First-principles data

compound & space group & case & functional & result \\
\hline
ZnP2O6 & Cc & +2% biaxial strain in the (001) plane & PBEsol & longest center-to-vertex distance in the O coordination polyhedron 1.613 Å; strain perpendicular to the (001) plane -1.081 % \\
C1 O4 Si1 & Cmmm & - & PBE+D3(BJ) & longest center-to-vertex distance in the O coordination polyhedron 1.667 Å \\
BaTiO3 & Amm2 & -2.4% biaxial strain in the (001) plane & PBEsol & longest center-to-vertex distance in the O coordination polyhedron 1.942 Å; strain perpendicular to the (001) plane 1.421 % \\
monoclinic gallium oxide & - & uniaxial strain ε = +1% along [010] & PBEsol & longest center-to-vertex distance in the O coordination polyhedron 2.092 Å; mean ε$_{trans}$ -0.280 % \\
ordered Al$_{0.5}$Ga$_{1.5}$O$_{3}$ & Cm & (001) biaxial strain, ε = +1.5% & PBEsol & longest center-to-vertex distance in the O coordination polyhedron 2.090 Å; strain perpendicular to the (001) plane -0.880 % \\
hafnium oxide & Pca2$_{1}$ & - & PBEsol & longest center-to-vertex distance in the O coordination polyhedron 2.223 Å \\
gold dioxide & Cmcm & uniaxial strain ε = +0.8% along [100] & PBE+D3(BJ) & longest center-to-vertex distance in the O coordination polyhedron 1.992 Å; mean ε$_{trans}$ -0.470 % \\
ordered Sn$_{0.25}$Ge$_{0.25}$Si$_{0.5}$O$_{2}$ & Imm2 & - & PBEsol & longest center-to-vertex distance in the O coordination polyhedron 2.012 Å \\
Ba1 O6 Pb1 Zr2 & Pmm2 & (001) biaxial strain, ε = -1.5% & LDA & longest center-to-vertex distance in the O coordination polyhedron 2.232 Å; strain perpendicular to the (001) plane 1.367 % \\
Lu2Si2O7 & C2/m & +1.2% uniaxial strain along [100] & PBEsol & longest center-to-vertex distance in the O coordination polyhedron 1.642 Å; mean ε$_{trans}$ -0.408 % \\
ordered Mg$_{0.25}$Zn$_{0.75}$O & Pm & P = 6 GPa & PBE & longest center-to-vertex distance in the O coordination polyhedron 1.993 Å; change in cell volume -4.253 % \\
Ba2LaCu3O7 & Pmmm & +0.8% biaxial strain in the (001) plane & PBEsol & longest center-to-vertex distance in the O coordination polyhedron 1.988 Å; strain perpendicular to the (001) plane -0.634 % \\
MgZnSn2O6 & Pm & +1.5% uniaxial strain along [010] & PBEsol & longest center-to-vertex distance in the O coordination polyhedron 2.294 Å; mean ε$_{trans}$ -0.607 % \\
Cu1 Mn1 O2 & C2/m & uniaxial strain ε = +1.5% along [010] & PBEsol & longest center-to-vertex distance in the O coordination polyhedron 1.940 Å \\
coesite (silica) & C2/c & (001) biaxial strain, ε = -1.5% & PBEsol & longest center-to-vertex distance in the O coordination polyhedron 1.628 Å; strain perpendicular to the (001) plane 0.830 % \\
Hf2 O8 Ti1 W1 & Pmmm & uniaxial strain ε = +2.4% along [100] & PBEsol & longest center-to-vertex distance in the O coordination polyhedron 2.081 Å; mean ε$_{trans}$ -0.776 % \\